Simulation summary

compound, space group, functional, calculated band gap Eg [eV]
Y2TiSnO7, Imma, GW (G0W0@r²SCAN), 5.12
tetragonal SrMnGe, "P4/nmm, no. 129", HSE, 0.29
tetragonal SrCa2PN, "P4/mmm, no. 123", r²SCAN, 0.72
Li3CrV2Se6, C2/m, r²SCAN, 0.00
HfZr3Fe8, R3m, HSE, 0.00
tetragonal sodium perrhenate, "I41/a, no. 88", HSE, 5.14
tetragonal Sr3CdF8, "I4/mmm, no. 139", HSE, 7.30
monoclinic Cu2GaSe3, "Cc, no. 9", HSE, 0.00
orthorhombic LaRh2Ge, "Cmcm, no. 63", r²SCAN, 0.00
monoclinic SrSi7N10, "Pc, no. 7", HSE, 5.32
rhombohedral BaCu4As2, "R-3m, no. 166", HSE, 0.00
tetragonal Ca3ZrPd4, "P4/mmm, no. 123", r²SCAN, 0.00